AlMe3 adsorbed on bare Si0.5Ge0.5(100), with buckled dimers (p(2×2)) (coverage 0.82 per nm², reacted: split into AlC2H6 (on Ge and Si) and CH3 (on Si), 1 Al-C bond opened) was studied in RPBE-D3//r2SCAN+rVV10 (remark: the same calculation in r2SCAN+rVV10 missed its lab check; one random arrangement of the alloy; counts from the monomer, though the vapour can be largely dimers), where its energy change on reactive adsorption of the gas-phase molecule (negative if exothermic) equals -1.77 eV. Within rev-vdW-DF2, the reaction CoCp2* → Co(cyclo[CCHCHCHCH])(Cp)* + H* on Co/Si-terminated CoSi(100) is found to have a d(C–H) at the transition state for the bond being cleaved of 1.55 Å, a magnitude of the imaginary vibrational wavenumber at the saddle point, slab kept rigid of 668 1/cm, a net Bader charge of the adsorbate at the transition state of 0.26 e and a zero-point energy correction to the forward activation energy of -0.11 eV. Within rev-vdW-DF2//r2SCAN+rVV10, the reaction [CH3O3S]* + HfCl4 → Cl* + [CH3O3S]HfCl3 at a full inhibitor layer of methanesulfonic acid (bound by MeSO3H + OH* → CH3SO3* + H2O; 3.4 per nm²) on amorphous SiO2 with 4.1 OH/nm² (slab cell with a surface area of 1.45 nm²) (remark: not checked against measurements; one patch of a glass that a learned potential made; the slab has a lower form) is found to have an ETS − E(separated reactants) of 0.28 eV, a surface reaction barrier starting from the adsorbed state of 1.27 eV, a ΔE, separated reactants → adsorbed products of -0.58 eV and a reaction energy including product desorption, relative to the separated reactants of 0.42 eV. Within r2SCAN on r2SCAN+rVV10 geometries, an F atom (bonded to Ti of the surface; one of 3 alike) of reacted SF6 (split into F3S (on Si) and 3 × F (on Ti)) on clean (001) face of TiSi2 in the C54 structure (θ = 0.64 nm⁻²) (remark: the thin slab distorts; the surface is metastable, as it has a lower form; other products may be lower) is found to have a Q_Bader of F (ground state) of -0.68 e, a Bader atomic charge q(F) in the core-hole final state, hole charge counted of -0.01 e, a gain in QTAIM electron population of the adsorbate due to the core hole (exaggerates the charge transfer) of 0.46 and a range of initial-state F 1s core-level shifts among like atoms (max − min) of 0.14 eV. the gas-phase electron-impact dissociative ionization GaCl2I + e⁻ → Cl⁺ + GaClI + 2e⁻ was studied in r2SCAN-D4//ωB97X-D3(BJ) (remark: not checked against measurements), where its Eth (thermochemical, 0 K) equals 17.01 eV. Within transition-state theory on rev-vdW-DF2//r2SCAN+rVV10 (no better than guessing on published processes), the initial uptake of SiH4 with no inhibitor on Si(110), with one H on each top Si atom versus amorphous SiO2 with 4.1 OH per nm² (precursor gas at 10 Pa) (remark: this method missed its lab check on sticking probabilities; first steps on ideal surfaces, not a film's selectivity; one patch of a glass that a learned potential made; the slab has a lower form; this approach missed its lab check on selectivity; uptake on H-terminated Si(110) may be too low) is found to have a log10 of the uptake rate on H-terminated Si(110) over that on SiO2 (400 °C) of -7.9, a log10 of the uptake rate on H-terminated Si(110) over that on SiO2 (500 °C) of -6.6 and a log10 of the uptake rate on H-terminated Si(110) over that on SiO2 (600 °C) of -5.7. the Σ29 (730)[001] symmetric tilt grain boundary in bcc Fe was studied in r2SCAN (remark: this method missed its lab check; r2SCAN probably overstates its magnetism), where its GBE (grain boundary energy) equals 1.525 J m-2 and its excess volume normalized by grain boundary area equals 0.37 Å. Within LDA, a perovskite SrTiO3/BaZrO3 (110) superlattice (1 and 1 cation planes in turn, stress-free, space group Fmm2, pseudocubic axes a ≤ b) (remark: not checked against measurements) is found to have an a-axis lattice constant of 3.989 Å, a cell length b of 3.989 Å, a length of lattice vector c of 4.083 Å, a cell volume per formula unit of 64.97 Å^3, a mean angle subtended at a shared anion by adjacent octahedral cations of 167.8 ° and a largest departure of a unit-cell angle from 90° of 0.1 °. Within DD-PBE0, an O vacancy occupied by two H in amorphous In-Ga-Zn oxide with In:Ga:Zn = 5:1:3 (mean across sites, EF at CBM, reservoirs ½O2 and ½H2) (remark: a learned potential made the glass; not checked against measurements) is found to have an E_f (q = +2) of 2.35 eV and an E_f (q = 0) of 3.60 eV. a ferroelectric o-phase (Pca21) ZrO2 (001) layer between two grounded V-terminated VN (111) contacts (tFE = 8 cation layers, B1-VN strained to the FE lattice, abrupt monodomain model, P vs. cubic fluorite) was studied in PBEsol on r2SCAN+rVV10 geometries (remark: the same calculation in r2SCAN+rVV10 missed its lab check; the electrode is strained by up to 5.0%; includes any change in the interface's bonding), where its change in electron Schottky barrier height on polarization reversal (P away from minus toward the electrode) equals -0.20 eV. Within r2SCAN, Al2O3 (space group #167) (corundum-type, hydrostatic tensile loading) (remark: past the first instability in r2SCAN) is found to have a lowest phonon frequency on a small supercell's q-grid at mean linear strain ε = 10% (zone-centre acoustic modes omitted, negative for an unstable mode) of -2.03 THz. Within detailed balance with unit sticking on optB88-vdW//rev-vdW-DF2, SiF3N(CH3)2 adsorbate on Si-terminated RhSi(011) with the MnP structure (lattice axes b < a < c) (remark: the same calculation in rev-vdW-DF2 missed its lab check on binding energies) is found to have a log10 k_des (s⁻¹) at 200 °C of 8.7, a log10 k_des (s⁻¹) at 300 °C of 10.3 and a log10 k_des (s⁻¹) at 400 °C of 11.4. Within LAK on r2SCAN geometries, an O atom (bonded to 2 In and 1 Ga; 2.98 Å from the defect) at interstitial H (charge -1; as a hydroxyl; nearest metals Ga at 2.5 Å, In at 2.6 Å, Ga at 2.6 Å, In at 2.8 Å and Ga at 2.9 Å) in amorphous ternary oxide containing indium and gallium in a mole ratio of 1 to 2 (remark: such values missed their lab check; a learned potential made the glass; metals trap two of the electrons, and in HSE06 such forms are almost never as stable as charge +1; includes a lasting rearrangement of the glass) is found to have a ¹⁷O NMR quadrupolar coupling parameter C_Q of 4.49 MHz. Within r2SCAN ΔSCF on r2SCAN+rVV10 geometries, a Cl atom (bonded to 3 Ir of the surface) of reacted SiHCl3 (split into Cl2Si (on Ir), H (on Ir) and Cl (on Ir)) on pristine iridium (111) substrate (θ = 0.98 nm⁻²) (remark: its lab check passed, but had no case like this; other products may be lower) is found to have a BE(Cl 2p3/2) relative to the Fermi edge with single-line experimental calibration of 198.77 eV. Within BEEF-vdW on rescaled rev-vdW-DF2 geometries, outward diffusion of N at the Si-terminated hexagonal MoSi2(10-11) surface (θ_N = 1.4 nm⁻², IS: lowest subsurface minimum at depth ≤ 2.15 Å, FS: lowest on-surface minimum) (remark: not checked against measurements) is found to have a ZPE-uncorrected overall barrier of 0.14 eV. A H-for-As substitution (HAs) in AlAs (q = +2, H relaxed off-site, no electron–phonon scattering, defect density 1e20 cm⁻³, T = 300 K, relaxation time approximation) was studied in r2SCAN + T-matrix and Boltzmann transport (remark: this method missed its lab check on dopants that give free carriers; the defect's scattering is probably a little low), where its frequency at which the cumulative κL reaches 50% of its total equals 1.4 THz and its phonon mean free path at 50% cumulative thermal conductivity equals 330 nm. CH3C(C)CH2 adsorbed on W(110) was studied in rev-vdW-DF2, where its net QTAIM charge on the adsorbate equals -1.27 e, its work function shift on adsorption at 1 adsorbate per 1.14 nm² equals -0.45 eV and its top harmonic vibrational frequency of the adsorbed species equals 3017 1/cm. An O atom (bonded to 3 In and 1 Ga; to 2 In and 1 Ga without the defect; 2.46 Å from the defect) at an O vacancy holding one H (charge -1; as H on metal; the missing O was bonded to 2 In and 1 Ga; nearest metals Ga at 1.5 Å, In at 1.8 Å, In at 2.3 Å, Zn at 3.1 Å and Zn at 3.2 Å) in a-InGaZnO4 (cooling rate 3 K/ps) was studied in r2SCAN (remark: not checked against measurements; a learned potential made the glass; it may ionize in a larger cell; metals trap two of the electrons, and in HSE06 such forms are almost never as stable as charge +1; without the cell's charged background, about 0.2 eV higher per unit of positive charge; with the core hole its sign may differ), where its initial-state chemical shift of the O 1s binding energy from its mean in the defect-free film equals 0.06 eV and its O 1s binding energy shift without final-state effects, relative to the same atom in the absence of the defect equals 0.16 eV. the gas-phase dissociation ZnMe(CH2SiMe3) → Zn(CH2SiMe3) + CH3 was studied in ωB97M-V//ωB97X-D3(BJ) (remark: not checked against measurements), where its ΔE_diss(0 K) equals 3.17 eV. InAs:Be (F-43m, N_Be = 5.6×10²⁰ cm⁻³, 3.12% of In sites) (periodically arranged neutral impurities, cell dimensions from r2SCAN+rVV10 for the undoped crystal, no spin-orbit interaction) was studied in TASK on r2SCAN geometries (remark: the same calculation in HSE06 missed its lab check), where its shift of the absorption onset to higher energy on adding as many holes to the rigid bands of the undoped host equals 0.365 eV, its optical effective mass m*_opt (undoped host, rigid bands, same hole concentration) equals 0.460 m_e and its unscreened plasma energy of the undoped host in the rigid-band approximation at the same hole concentration equals 1.29 eV. a symmetric Mo(110)/a-Al2O3/Mo(110) capacitor structure was studied in r2SCAN (remark: one small model of the interface), where its number of electrons gained by the electrode per unit interface area from Bader analysis equals -2.00 per nm². The reaction [C6H17N2Si]* + HfCl4 → Cl* + [C6H17N2Si]HfCl3* at a full inhibitor layer of bis(dimethylamino)dimethylsilane (bound by SiMe2(NMe2)2 → SiC6H17N2* + ½ H2; 1.9 per nm²) on clean (0001) surface of ruthenium (A = 1.57 nm², P = 10 Pa) was studied in transition-state theory on rev-vdW-DF2//r2SCAN+rVV10 (remark: not checked against measurements; from a constrained structure, not a true saddle; the constraint may raise the top; the product can fall back, so it assumes a further step that takes 1 s; with estimated vibrations), where its log10 of the net rate per site in s⁻¹ at 150 °C, for this reaction in the absence of competing ones equals -7.0, its log10 of the net rate per site in s⁻¹ at 250 °C, for this reaction in the absence of competing ones equals -8.1 and its log10 of the net rate per site in s⁻¹ at 350 °C, for this reaction in the absence of competing ones equals -8.9. NiSi (space group #62) (exactly stoichiometric) was studied in r2SCAN + transition-state theory with r2SCAN vibrations (remark: this method missed its lab check on diffusion in compounds; a lower path may exist), where its diffusion activation energy Q of Si along [010] for net transport, not tracer diffusion, at 300 °C equals 2.37 eV, its log₁₀ of the b-axis Si diffusivity for net mass transport (not the tracer diffusivity) in cm²/s at 100 °C equals -34.4, its log₁₀ of the b-axis Si diffusivity for net mass transport (not the tracer diffusivity) in cm²/s at 300 °C equals -23.2, its log₁₀ of the b-axis Si diffusivity for net mass transport (not the tracer diffusivity) in cm²/s at 400 °C equals -20.1, its pre-exponential D0 for net mass transport of Si along [010], non-tracer equals 0.005 cm²/s and its Va of D_Si parallel to the b-axis (net-transport diffusivity, not tracer) equals 0.93 atomic volumes. Within r2SCAN, an O atom (bonded to 3 In and 1 Ga; 3.83 Å from the defect) at an O vacancy holding two H (charge 0; as two H on metals; the missing O was bonded to 1 In and 2 Ga; nearest metals Ga at 1.9 Å, Ga at 2.0 Å, In at 2.2 Å, In at 3.5 Å and Ga at 3.7 Å) in amorphous ternary oxide containing indium and gallium in a mole ratio of 1 to 1 (remark: not checked against measurements; a learned potential made the glass; with the core hole its sign may differ) is found to have an initial-state chemical shift of the O 1s binding energy from its mean in the defect-free film of 0.51 eV and an O 1s binding energy shift without final-state effects, relative to the same atom in the absence of the defect of 0.06 eV. w-AlN (ε = 0% (biaxial), (0001) film, collective wurtzite-to-wurtzite inversion via the layered-hexagonal geometry) was studied in PBEsol (remark: the same calculation in r2SCAN+rVV10 missed its lab check; real films switch at far lower fields), where its theoretical intrinsic coercivity from the steepest slope of the polarization-reversal path, forward equals 36.5 MV/cm and its intrinsic coercive field for backward switching, from the steepest slope of the energy path equals 36.7 MV/cm. Within ωB97M-V//ωB97X-D3(BJ), CuI + SiH2Cl2 → CuCl + SiH2ClI (gas-phase ligand exchange) (remark: not checked against measurements) is found to have a heat of reaction ΔH at 298 K of 59.9 kJ mol⁻¹, a Gibbs free energy of reaction at 100 °C and 1 bar of 57.2 kJ mol⁻¹, a Gibbs free energy of reaction at 200 °C and 1 bar of 56.5 kJ mol⁻¹, a Gibbs free energy of reaction at 300 °C and 1 bar of 55.8 kJ mol⁻¹ and a Gibbs free energy of reaction at 400 °C and 1 bar of 55.1 kJ mol⁻¹. Within r2SCAN with semicore states, an O atom (bonded to 1 In and 2 Ga at 1.85 to 2.14 Å) in amorphous In-Ga-Zn oxide (In:Ga:Zn = 2:2:1) (defect-free, quenched sample 8) (remark: such values missed their lab check; a learned potential made the glass) is found to have a ¹⁷O NMR quadrupolar coupling parameter C_Q of 5.23 MHz. Within r2SCAN+rVV10, molybdenum cluster (n = 4) on a monolayer MoTe2 support (putative global minimum, unreacted with the surface) (remark: this method missed its lab check; rests on an intact structure that is metastable against reacting with the surface) is found to have a ΔE of fission into supported clusters of size 2 and 2 of 3.02 eV. Cl interstitial in amorphous In-Zn-O (In:Zn = 2:1) (at a site where it rests at charge -1 as a chloride ion, with Cl bonded to Zn at 2.41 Å, Zn at 2.56 Å, In at 2.70 Å, In at 2.72 Å, In at 2.97 Å, Fermi level at the conduction band minimum, against ½Cl2) was studied in r2SCAN (remark: a learned potential made the glass; not checked against measurements; one site in one model), where its E_f (q = -1) equals -0.29 eV. the dissociation of gaseous CF3CF2CH3 into C2F5 and CH3 (parent molecule: 1,1,1,2,2-pentafluoropropane) was studied in PBE0-D3(BJ)//ωB97X-D3(BJ) (remark: not checked against measurements), where its ΔE_diss(0 K) equals 4.07 eV. A S-for-O substitution (SO) in ferroelectric TaLiO3 (Δμi = 0 for all elements, relative to the elemental phases) was studied in rev-vdW-DF2 with HSE06 band edges (remark: not checked against measurements), where its defect formation enthalpy with the Fermi energy at midgap equals 4.63 eV and its favoured charge state with the Fermi energy at the middle of the band gap equals 0.00 e. Mo(NH2)F3* + H* → Mo(NH2)F2* + HF* on the Mo/N-terminated β-Mo2N(001) surface was studied in harmonic transition-state theory on optB88-vdW//rev-vdW-DF2 (remark: the same calculation in rev-vdW-DF2 missed its lab check on barriers), where its log10 of the forward rate constant in s⁻¹ at 200 °C, per site at unit coverages equals -8.4, its log10 of the forward rate constant in s⁻¹ at 300 °C, per site at unit coverages equals -4.5, its log10 of the forward rate constant in s⁻¹ at 400 °C, per site at unit coverages equals -1.8 and its log10 kb (s⁻¹ per site, unit coverages) at 300 °C equals 11.2.